First-principles data

compound  case  theory  remark  result
cyclo[CH(CH₃)CH₂CH₂CH₂CH₂]* → cyclo[C(CH₃)CH₂CH₂CH₂CH₂]* + H* on the Sc/Si-terminated ScSi(010) surface (axes c < a < b)  -  harmonic transition-state theory on rev-vdW-DF2  this method missed its lab check on barriers  log10 of the forward rate constant in s⁻¹ (200 °C) 3.1; log10 of the forward rate constant in s⁻¹ (300 °C) 4.7; log10 of the forward rate constant in s⁻¹ (400 °C) 5.9; log10 of the backward rate constant in s⁻¹ (300 °C, per site at unit coverages) 3.9; log10 of the reaction probability per collision from the gas (300 °C) -7.1
the reaction Al(N(CH3)2)3Cl* → Al(N(CH3)2)3* + Cl* on Al-terminated NiAl(100)  -  harmonic transition-state theory on r²SCAN+rVV10//rev-vdW-DF2  the same calculation in rev-vdW-DF2 missed its lab check on barriers; DFT didn't follow the whole path  log10 of the forward rate constant in s⁻¹ (200 °C) 7.9; log10 of the forward rate constant in s⁻¹ (300 °C) 8.8; log10 of the forward rate constant in s⁻¹ (400 °C) 9.5; log10 of the backward rate constant in s⁻¹ (300 °C, per site at unit coverages) 4.7
reaction SiCl4* → SiCl3* + Cl* on Si-terminated PtSi(011) (axes b < a < c) precovered with 5.1 Cl per nm²  slab cell with a surface area of 1.58 nm²  harmonic transition-state theory on optB88-vdW//rev-vdW-DF2  the same calculation in rev-vdW-DF2 missed its lab check on clean surfaces' barriers; the barrier may be too high, as the path starts above the reactants' lowest state; the layer rearranges into a higher form than its reference, and a lower one may exist  log10 of the forward rate constant in s⁻¹ (200 °C) -7.4; log10 of the forward rate constant in s⁻¹ (300 °C) -4.0; log10 of the forward rate constant in s⁻¹ (400 °C) -1.6; log10 of the reaction probability per collision from the gas (300 °C, if the layer doesn't block it) -16.8
elementary step Co(CO)₄* → Co(CO)₃* + CO* over the Co/Si termination of CoSi(100) after deposition of 20.5 Co atoms per nm²  slab cell with a surface area of 1.17 nm²  harmonic transition-state theory on r²SCAN+rVV10//rev-vdW-DF2  the same calculation in rev-vdW-DF2 missed its lab check on clean surfaces' barriers; the energy of spin polarization is rev-vdW-DF2's; an adsorbed state may be short-lived; it may split as it lands; the slab's lower magnetic state isn't used; may be too fast, as any rise to the separated fragments isn't counted  log10 of the forward rate constant in s⁻¹ (200 °C) 13.0; log10 of the forward rate constant in s⁻¹ (300 °C) 13.0; log10 of the forward rate constant in s⁻¹ (400 °C) 12.9
reaction Pt(CH3)3(Cp)* + O* → Pt(cyclo[CCHCHCHCH])(CH3)3* + OH* on Pt(111)  -  harmonic transition-state theory on r²SCAN+rVV10//rev-vdW-DF2  the same calculation in rev-vdW-DF2 missed its lab check on barriers  log10 of the forward rate constant in s⁻¹ (200 °C, per site at unit coverages) 2.4; log10 of the forward rate constant in s⁻¹ (300 °C, per site at unit coverages) 4.3; log10 of the forward rate constant in s⁻¹ (400 °C, per site at unit coverages) 5.6
the reaction H2* + Cl* → HCl* + H* on Ir(111) precovered with 7.8 Cl per nm²  1.03 nm² cell  harmonic transition-state theory on optB88-vdW//rev-vdW-DF2  the same calculation in rev-vdW-DF2 missed its lab check on clean surfaces' barriers; the layer rearranges into a higher form than its reference, and a lower one may exist; the search may have missed a lower arrangement of the layer  log10 of the forward rate constant in s⁻¹ (200 °C, per site at unit coverages) 9.1; log10 of the forward rate constant in s⁻¹ (300 °C, per site at unit coverages) 9.8; log10 of the forward rate constant in s⁻¹ (400 °C, per site at unit coverages) 10.2; log10 of the backward rate constant in s⁻¹ (300 °C, per site at unit coverages) 7.1
SiH₃N(CH₃)₂* dissociation into SiH₂N(CH₃)₂* and H* on Si-terminated TaSi₂(101̄2) with 7.9 preadsorbed Br atoms per nm²  slab cell with a surface area of 1.53 nm²  harmonic transition-state theory on optB88-vdW//rev-vdW-DF2  the same calculation in rev-vdW-DF2 missed its lab check on clean surfaces' barriers; the surface itself rearranges; an adsorbed state may be short-lived; it may split as it lands; the layer has a lower arrangement that the search missed; the layer rearranges into a higher form than its reference, and a lower one may exist; may include a further rebuilding of the surface; may be too fast, as any rise to the separated fragments isn't counted  log10 of the forward rate constant in s⁻¹ (200 °C) -5.0; log10 of the forward rate constant in s⁻¹ (300 °C) -2.3; log10 of the forward rate constant in s⁻¹ (400 °C) -0.4
dissociation of adsorbed SiIOCH₃ into adsorbed SiOCH₃ and adsorbed I on the Si-terminated (021) surface of ZrSi₂ (c < a < b setting)  -  harmonic transition-state theory on RPBE//rev-vdW-DF2  -  log10 of the forward rate constant in s⁻¹ (200 °C) 9.1; log10 of the forward rate constant in s⁻¹ (300 °C) 9.7; log10 of the forward rate constant in s⁻¹ (400 °C) 10.1; log10 of the backward rate constant in s⁻¹ (300 °C, per site at unit coverages) 2.2
step in which adsorbed CH₂C(O)CHCC and adsorbed O react to give adsorbed CHC(O)CHCC and adsorbed OH on Rh(100)  -  harmonic transition-state theory on RPBE//rev-vdW-DF2  the barrier may be too low, as DFT didn't follow the whole path  log10 of the forward rate constant in s⁻¹ (200 °C, per site at unit coverages) -3.5; log10 of the forward rate constant in s⁻¹ (300 °C, per site at unit coverages) -0.8; log10 of the forward rate constant in s⁻¹ (400 °C, per site at unit coverages) 1.1; log10 of the backward rate constant in s⁻¹ (300 °C, per site at unit coverages) 1.9
SiClN(C(CH₃)(NCH(CH₃)₂))(CH(CH₃)₂)(a) → iPr-amd(a) + SiCl(a) over NiSi(010) (Ni/Si-terminated, axes b < a < c)  iPr-amd: N,N'-diisopropylacetamidinate  harmonic transition-state theory on r²SCAN+rVV10//rev-vdW-DF2  the same calculation in rev-vdW-DF2 missed its lab check on barriers; the surface itself rearranges  log10 of the forward rate constant in s⁻¹ (200 °C) 8.9; log10 of the forward rate constant in s⁻¹ (300 °C) 9.6; log10 of the forward rate constant in s⁻¹ (400 °C) 10.2; log10 of the backward rate constant in s⁻¹ (300 °C, per site at unit coverages) 1.8
nitrogen loss from adsorbed HfNBr₃ (HfNBr₃* → HfBr₃* + N*) on the Hf/N-terminated HfN(100) slab  -  harmonic transition-state theory on optB88-vdW//rev-vdW-DF2  the same calculation in rev-vdW-DF2 missed its lab check on barriers; no saddle, and the path may rise further  log10 of the forward rate constant in s⁻¹ (200 °C) -18.2; log10 of the forward rate constant in s⁻¹ (300 °C) -12.8; log10 of the forward rate constant in s⁻¹ (400 °C) -9.0; log10 of the backward rate constant in s⁻¹ (300 °C, per site at unit coverages) 11.6
SiH₂I₂* → SiHI₂* + H* step on Si-terminated t-MoSi₂(112) at a N(CH₃)₂ precoverage of 4.0 nm⁻²  slab cell with a surface area of 1.24 nm²  harmonic transition-state theory on rev-vdW-DF2  this method missed its lab check on clean surfaces' barriers  log10 of the forward rate constant in s⁻¹ (200 °C) 2.5; log10 of the forward rate constant in s⁻¹ (300 °C) 4.1; log10 of the forward rate constant in s⁻¹ (400 °C) 5.3; log10 of the reaction probability per collision from the gas (300 °C, if the layer doesn't block it) -9.5
conversion of MoNF₅* and H* to MoNF₄* and HF* on the mixed Mo–N termination of β-Mo₂N(001)  -  harmonic transition-state theory on optB88-vdW//rev-vdW-DF2  the same calculation in rev-vdW-DF2 missed its lab check on barriers; the program warned about an electronic state; the path's real top is probably higher; only an estimate, as no saddle converged  log10 of the forward rate constant in s⁻¹ (200 °C, per site at unit coverages) -1.9; log10 of the forward rate constant in s⁻¹ (300 °C, per site at unit coverages) 0.7; log10 of the forward rate constant in s⁻¹ (400 °C, per site at unit coverages) 2.5; log10 of the backward rate constant in s⁻¹ (300 °C, per site at unit coverages) 1.2
the reaction Mo(PF3)2* → Mo(PF3)* + PF3* on Si-terminated Mo5Si3(110)  -  harmonic transition-state theory on rev-vdW-DF2  this method missed its lab check on barriers; an earlier saddle may be higher  log10 of the forward rate constant in s⁻¹ (200 °C) -6.3; log10 of the forward rate constant in s⁻¹ (300 °C) -3.0; log10 of the forward rate constant in s⁻¹ (400 °C) -0.6
the reaction CNH* → NH* + C* on Si-terminated HfSi(210) (axes b < c < a)  -  harmonic transition-state theory on RPBE//rev-vdW-DF2  the surface itself rearranges; a much lower path may exist  log10 of the forward rate constant in s⁻¹ (200 °C) -0.5; log10 of the forward rate constant in s⁻¹ (300 °C) 1.9; log10 of the forward rate constant in s⁻¹ (400 °C) 3.5; log10 of the backward rate constant in s⁻¹ (300 °C, per site at unit coverages) -2.6
the reaction CH3CHCHC(CH3)O* → CH3CCHC(CH3)O* + H* on Al-terminated Ni2Al3(10-11)  -  harmonic transition-state theory on RPBE//rev-vdW-DF2  -  log10 of the forward rate constant in s⁻¹ (200 °C) -5.4; log10 of the forward rate constant in s⁻¹ (300 °C) -2.2; log10 of the forward rate constant in s⁻¹ (400 °C) 0.0; log10 of the backward rate constant in s⁻¹ (300 °C, per site at unit coverages) 0.9; log10 of the reaction probability per collision from the gas (300 °C) -4.1
reaction AlCpCl2* → AlCl2* + (Cp)* on Al/Cu-terminated η2-CuAl(001) (axes b < c < a)  -  harmonic transition-state theory on RPBE//rev-vdW-DF2  -  log10 of the forward rate constant in s⁻¹ (200 °C) 4.3; log10 of the forward rate constant in s⁻¹ (300 °C) 5.8; log10 of the forward rate constant in s⁻¹ (400 °C) 6.9; log10 of the backward rate constant in s⁻¹ (300 °C, per site at unit coverages) 7.2; log10 of the reaction probability per collision from the gas (300 °C) -3.5
reaction Mo((CH₃)₃CN)2(N(CH₃)₂)2* → Mo((CH₃)₃CN)2(CH₃NCH₂)(N(CH₃)₂)* + H* on Mo(321) precovered with 16.2 B per nm²  slab cell with a surface area of 1.67 nm²  harmonic transition-state theory on RPBE//rev-vdW-DF2  an adsorbed state may be short-lived; the barrier may be far too high, as the path may not begin at the reactant's lowest pose; only an estimate, as no saddle converged; may be too fast, as any rise to the separated fragments isn't counted  log10 of the forward rate constant in s⁻¹ (200 °C) -1.3; log10 of the forward rate constant in s⁻¹ (300 °C) 1.3; log10 of the forward rate constant in s⁻¹ (400 °C) 3.1
Si₂Cl₆* → SiCl₂SiCl₃* + Cl* on the Si-terminated NbSi₂(101̄2) surface with 6.5 CH₃/nm² preadsorbed  slab cell with a surface area of 1.53 nm²  harmonic transition-state theory on r²SCAN+rVV10//rev-vdW-DF2  the same calculation in rev-vdW-DF2 missed its lab check on clean surfaces' barriers; the surface itself rearranges; the layer rearranges into a higher form than its reference, and a lower one may exist; may include a further rebuilding of the surface; no saddle, and the path may rise further; may be too fast, as any rise to the separated fragments isn't counted  log10 of the forward rate constant in s⁻¹ (200 °C) -9.2; log10 of the forward rate constant in s⁻¹ (300 °C) -5.6; log10 of the forward rate constant in s⁻¹ (400 °C) -3.1
dissociation of adsorbed Al(C₂H₅)(CH₃O) into adsorbed Al(C₂H₅) and CH₃O on the Al-terminated (110) surface of D0₂₃ ZrAl₃  -  harmonic transition-state theory on r²SCAN+rVV10//rev-vdW-DF2  the same calculation in rev-vdW-DF2 missed its lab check on barriers  log10 of the forward rate constant in s⁻¹ (200 °C) 5.5; log10 of the forward rate constant in s⁻¹ (300 °C) 6.6; log10 of the forward rate constant in s⁻¹ (400 °C) 7.4; log10 of the backward rate constant in s⁻¹ (300 °C, per site at unit coverages) 7.2
Co(tmeda)(CH₃)Cl* + H* → Co(tmeda)Cl* + CH₄* on the Co(0001) surface  tmeda: tetramethylethylenediamine  harmonic transition-state theory on rev-vdW-DF2  this method missed its lab check on barriers; the barrier may be far too high, as the path may not begin at the reactant's lowest pose; only an estimate, as no saddle converged; further bonds break past the saddle  log10 of the forward rate constant in s⁻¹ (200 °C, per site at unit coverages) -3.7; log10 of the forward rate constant in s⁻¹ (300 °C, per site at unit coverages) -0.9; log10 of the forward rate constant in s⁻¹ (400 °C, per site at unit coverages) 1.1
reaction chd* → cyclo[CH2CHCHCHCHCH]* + H* on Ru(0001) precovered with 1.9 (MeCp) per nm²  1.59 nm² cell, chd: 1,3-cyclohexadiene  harmonic transition-state theory on r²SCAN+rVV10//rev-vdW-DF2  the same calculation in rev-vdW-DF2 missed its lab check on clean surfaces' barriers; may be too fast, as any rise to the separated fragments isn't counted  log10 of the forward rate constant in s⁻¹ (200 °C) 11.8; log10 of the forward rate constant in s⁻¹ (300 °C) 12.0; log10 of the forward rate constant in s⁻¹ (400 °C) 12.1
ligand-loss step in which adsorbed Al(CH₃CH(CH₂)CH₃)(Cp) sheds its CH₃CH(CH₂)CH₃ ligand, which stays adsorbed, leaving Al(Cp)*, on the Al₃Ti(110) surface terminated by Al  -  harmonic transition-state theory on rev-vdW-DF2  this method missed its lab check on barriers; no saddle, as the path falls straight to the products  log10 of the forward rate constant in s⁻¹ (200 °C) 10.4; log10 of the forward rate constant in s⁻¹ (300 °C) 10.8; log10 of the forward rate constant in s⁻¹ (400 °C) 11.1; log10 of the backward rate constant in s⁻¹ (300 °C, per site at unit coverages) 10.4
reaction Rh(CH2CHCH2)(CO)2* → Rh(CO)2* + CH2CHCH2* on Si-terminated MnP-type RhSi(011) (axes b < a < c) precovered with 7.6 CH3 per nm²  slab cell with a surface area of 1.58 nm²  harmonic transition-state theory on r²SCAN+rVV10//rev-vdW-DF2  the same calculation in rev-vdW-DF2 missed its lab check on clean surfaces' barriers; the layer rearranges into a higher form than its reference, and a lower one may exist; the saddle has no imaginary mode on a rigid slab; the search may have missed a lower arrangement of the layer; may be too fast, as any rise to the separated fragments isn't counted  log10 of the forward rate constant in s⁻¹ (200 °C) 10.7; log10 of the forward rate constant in s⁻¹ (300 °C) 11.3; log10 of the forward rate constant in s⁻¹ (400 °C) 11.6
Al(C₂H₅)F₂* → Al(C₂H₅)F* + F* on Al/Ru-terminated RuAl(110)  -  harmonic transition-state theory on r²SCAN+rVV10//rev-vdW-DF2  the same calculation in rev-vdW-DF2 missed its lab check on barriers; the slab's lower magnetic state isn't used  log10 of the forward rate constant in s⁻¹ (200 °C) 7.4; log10 of the forward rate constant in s⁻¹ (300 °C) 8.7; log10 of the forward rate constant in s⁻¹ (400 °C) 9.7; log10 of the backward rate constant in s⁻¹ (300 °C, per site at unit coverages) 13.1; log10 of the reaction probability per collision from the gas (300 °C) 0.0
elementary step cyclo[CH₂CH₂CH₂CH₂CH₂CH₂]* → cyclo[CH₂CH₂CH₂CH₂CH₂CH]* + H* on C54-type TiSi₂(131) with mixed Si/Ti termination (lattice setting a < b < c)  -  harmonic transition-state theory on r²SCAN+rVV10//rev-vdW-DF2  the same calculation in rev-vdW-DF2 missed its lab check on barriers  log10 of the forward rate constant in s⁻¹ (200 °C) 3.9; log10 of the forward rate constant in s⁻¹ (300 °C) 5.4; log10 of the forward rate constant in s⁻¹ (400 °C) 6.4; log10 of the backward rate constant in s⁻¹ (300 °C, per site at unit coverages) 7.2; log10 of the reaction probability per collision from the gas (300 °C) -3.2
decomposition of adsorbed CH₃NH₂ to adsorbed CH₃ and adsorbed NH₂ on Si/Ti-terminated Ti₅Si₃(0001)  -  harmonic transition-state theory on r²SCAN+rVV10//rev-vdW-DF2  the same calculation in rev-vdW-DF2 missed its lab check on barriers; run without spin, with rev-vdW-DF2's change with spin added; the program warned about an electronic state  log10 of the forward rate constant in s⁻¹ (200 °C) -0.1; log10 of the forward rate constant in s⁻¹ (300 °C) 2.1; log10 of the forward rate constant in s⁻¹ (400 °C) 3.7; log10 of the backward rate constant in s⁻¹ (300 °C, per site at unit coverages) -16.8; log10 of the reaction probability per collision from the gas (300 °C) -1.7
reaction iPr-amd* → CH3CH(CH3)NCCH3* + CH3CH(CH3)N* on Co/Si-terminated CoSi2(110)  iPr-amd: N,N'-diisopropylacetamidinate  harmonic transition-state theory on r²SCAN+rVV10//rev-vdW-DF2  the same calculation in rev-vdW-DF2 missed its lab check on barriers  log10 of the forward rate constant in s⁻¹ (200 °C) 6.7; log10 of the forward rate constant in s⁻¹ (300 °C) 7.7; log10 of the forward rate constant in s⁻¹ (400 °C) 8.4; log10 of the backward rate constant in s⁻¹ (300 °C, per site at unit coverages) -3.5
SiCl₃* → SiCl₂* + Cl* on the Ni-terminated (100) surface of δ-Ni₂Si (b < a < c setting) with 5.7 SiCl/nm² preadsorbed  slab cell with a surface area of 1.05 nm²  harmonic transition-state theory on r²SCAN+rVV10//rev-vdW-DF2  the same calculation in rev-vdW-DF2 missed its lab check on clean surfaces' barriers; the layer rearranges into a higher form than its reference, and a lower one may exist  log10 of the forward rate constant in s⁻¹ (200 °C) 11.0; log10 of the forward rate constant in s⁻¹ (300 °C) 11.3; log10 of the forward rate constant in s⁻¹ (400 °C) 11.5; log10 of the backward rate constant in s⁻¹ (300 °C, per site at unit coverages) 8.3
SiHCl₃* → SiCl₃* + H* on CsCl-type RuSi(110), Ru/Si termination, 3.1 PF₃ per nm² precoverage  slab cell with a surface area of 0.97 nm²  harmonic transition-state theory on optB88-vdW//rev-vdW-DF2  the same calculation in rev-vdW-DF2 missed its lab check on clean surfaces' barriers; may be too fast, as any rise to the separated fragments isn't counted  log10 of the forward rate constant in s⁻¹ (200 °C) 7.2; log10 of the forward rate constant in s⁻¹ (300 °C) 7.9; log10 of the forward rate constant in s⁻¹ (400 °C) 8.4; log10 of the reaction probability per collision from the gas (300 °C, if the layer doesn't block it) -3.0
reaction Ni(CH2CHCH2)(Cp)* → Ni(CH2CCH2)(Cp)* + H* on Si-terminated NiSi2(111) precovered with 5.2 I per nm²  slab cell with a surface area of 1.15 nm²  harmonic transition-state theory on RPBE//rev-vdW-DF2  may be too fast, as any rise to the separated fragments isn't counted; the reactant is unbound in this method, so this means little  log10 of the forward rate constant in s⁻¹ (200 °C) 0.5; log10 of the forward rate constant in s⁻¹ (300 °C) 2.7; log10 of the forward rate constant in s⁻¹ (400 °C) 4.2
reaction Al(iPr-amd)(CH3)2* → Al(CH3)2* + iPr-amd* on Al/Cu-terminated θ-CuAl2(101)  iPr-amd: N,N'-diisopropylacetamidinate  harmonic transition-state theory on r²SCAN+rVV10//rev-vdW-DF2  the same calculation in rev-vdW-DF2 missed its lab check on barriers  log10 of the forward rate constant in s⁻¹ (200 °C) 11.1; log10 of the forward rate constant in s⁻¹ (300 °C) 11.4; log10 of the forward rate constant in s⁻¹ (400 °C) 11.6; log10 of the backward rate constant in s⁻¹ (300 °C, per site at unit coverages) 7.6; log10 of the reaction probability per collision from the gas (300 °C) -0.1